Formula	Functional	Remark	Total dielectric constant (electronic + ionic)
amorphous B2O3–MgO–Al2O3 (26.5 mol% B2O3, 52.9 mol% MgO, 20.6 mol% Al2O3)	DFT (r2SCAN)	a learned potential made the glass	7.37
amorphous In2O3-SnO2 (molar ratio 88.7:11.3)	DFT (r2SCAN)	a learned potential made the glass	17.3
amorphous B2O3–MgO (36.1 mol% B2O3, 63.9 mol% MgO)	DFT (r2SCAN)	a learned potential made the glass	7.35
amorphous Al0.61Mg0.23B0.16O0.59N0.53	DFT (r2SCAN)	a learned potential made the glass	8.91
amorphous S30Sb40Se30	DFT (r2SCAN)	a learned potential made the glass	26.1
amorphous Si0.62Sr0.38O1.2N0.28	DFT (r2SCAN)	a learned potential made the glass	8.57
amorphous ZnO–In2O3–GeO2 (52.8 mol% ZnO, 25.8 mol% In2O3, 21.4 mol% GeO2)	DFT (r2SCAN)	a learned potential made the glass	13.3
amorphous Al46K25Si16Sr13 oxide	DFT (r2SCAN)	a learned potential made the glass	7.75
amorphous Si50As20Te30	DFT (r2SCAN)	a learned potential made the glass	12.3
amorphous Si0.78Al0.22O0.33N1.04	DFT (r2SCAN)	a learned potential made the glass	8.24
amorphous La0.6Hf0.4O0.87N0.55	DFT (r2SCAN)	a learned potential made the glass	24.0
amorphous Sn45Ga30Si16In9 oxide	DFT (r2SCAN)	a learned potential made the glass	11.7
amorphous AlO0.77N0.49	DFT (r2SCAN)	a learned potential made the glass	8.87
amorphous As50Ge10Se40	DFT (r2SCAN)	a learned potential made the glass	11.8
amorphous Al0.62Ba0.2Si0.18O0.84N0.43	DFT (r2SCAN)	a learned potential made the glass	10.2
amorphous La2O3–BaO–HfO2 (61.3 mol% La2O3, 29 mol% BaO, 9.7 mol% HfO2)	DFT (r2SCAN)	a learned potential made the glass	25.1
amorphous Sn11Ge50S39 (at.%)	DFT (r2SCAN)	a learned potential made the glass	22.8
amorphous Ge25Sb32Te13S30 (at.%)	DFT (r2SCAN)	a learned potential made the glass	26.8
amorphous Si0.57La0.37Y0.06O1.32N0.31	DFT (r2SCAN)	a learned potential made the glass	13.2
amorphous HfO2–Y2O3–TiO2 (71.5 mol% HfO2, 21.2 mol% Y2O3, 7.3 mol% TiO2)	DFT (r2SCAN)	a learned potential made the glass	19.2
amorphous Ta2O5–TiO2–SiO2 (37 mol% Ta2O5, 49.3 mol% TiO2, 13.7 mol% SiO2)	DFT (r2SCAN)	a learned potential made the glass	20.2
amorphous Si65Na30Mg5 oxide	DFT (r2SCAN)	a learned potential made the glass	5.37
amorphous Si0.73Al0.27O1.03N0.56	DFT (r2SCAN)	a learned potential made the glass	6.70
amorphous Ge28Sb24Te20Se28 (at.%)	DFT (r2SCAN)	a learned potential made the glass	27.8
amorphous Si0.58Al0.15B0.14Sr0.13O0.69N0.69	DFT (r2SCAN)	a learned potential made the glass	8.77
amorphous ZnO–Al2O3–MgO (58.1 mol% ZnO, 16.3 mol% Al2O3, 25.6 mol% MgO)	DFT (r2SCAN)	a learned potential made the glass	10.4
amorphous SnO2-ZnO-In2O3 (molar ratio 45.5:40.9:13.6)	DFT (r2SCAN)	a learned potential made the glass	15.1
amorphous ZnO–ZrO2 (70 mol% ZnO, 30 mol% ZrO2)	DFT (r2SCAN)	a learned potential made the glass	18.8
amorphous Zr80Sr10Ta10 oxide	DFT (r2SCAN)	a learned potential made the glass	23.1
amorphous In2O3–SnO2–GeO2–Ga2O3 (29.5 mol% In2O3, 41.1 mol% SnO2, 21.9 mol% GeO2, 7.5 mol% Ga2O3)	DFT (r2SCAN)	a learned potential made the glass	14.6
amorphous In71Ga29 oxide	DFT (r2SCAN)	a learned potential made the glass	14.0
amorphous In2O3-SnO2 (molar ratio 77:23)	DFT (r2SCAN)	a learned potential made the glass	16.5